r2SCAN on HSE06 geometries predicts that W on Hf's site next to a vacancy of Zr in HfZrO4 (space group Pc) (polar orthorhombic phase, Hf and Zr in alternate (001) planes, charge -1, spin 1/2, about C1 symmetry, nucleus: Zr with 7 O at 2.04 to 2.31 Å, 3.22 Å from the atom with the most spin) (remark: this charge is never the stable one; the isotropic part is numerically unsure by about 3 MHz; the isotropic part lacks core polarization; in a test radical the isotropic part was over 25% off the all-electron value) has an isotropic ⁹¹Zr hyperfine coupling a of 1.99 MHz.